crystal  symmetry  case  functional  remark  result
trigonal VW3S7Se  P3m1  (0001) in-plane biaxial strain of +1.2%  PBE+D3(BJ)  -  electronic density of states near the Fermi level (within about 0.4 eV) 0.174 states/eV per atom; spin polarization around the Fermi energy -24.96 %; maximum spin magnetic moment on a single atom 0.689 μ_B; strain energy per atom 4.096 meV per atom; mean biaxial stress (tension positive) 3.204 GPa
Ta2HfN3  P-6m2  on the lattice of Ta2NbN3  GGA-PBEsol  -  electronic density of states near the Fermi level (within about 0.4 eV) 0.317 states/eV per atom
FeSbS4  Cmmm  -  GGA-PBE  doubtful: the average over energy may be far from the value at the Fermi level itself, and can even change the other way  electronic density of states near the Fermi level (within about 0.4 eV) 0.661 states/eV per atom
monoclinic iron(II) chloride  C2/m  in the MnCl2 lattice  r²SCAN  doubtful  electronic density of states near the Fermi level (within about 0.4 eV) 0.810 states/eV per atom
hexagonal cobalt silicide Co7Si4  P-6m2  -  WC  -  electronic density of states near the Fermi level (within about 0.4 eV) 1.037 states/eV per atom; spin polarization around the Fermi energy -18.76 %; maximum spin magnetic moment on a single atom 0.821 μ_B
Si3C2Ge  P3m1  at 1.5 GPa  MS2  -  electronic density of states near the Fermi level (within about 0.4 eV) 0.223 states/eV per atom
trigonal tin silicide SnSi2  P3m1  -  BLYP  -  electronic density of states near the Fermi level (within about 0.4 eV) 0.148 states/eV per atom
hexagonal molybdenum aluminum carbide Mo3AlC2  P63/mmc  -  GGA-PBE  -  electronic density of states near the Fermi level (within about 0.4 eV) 0.703 states/eV per atom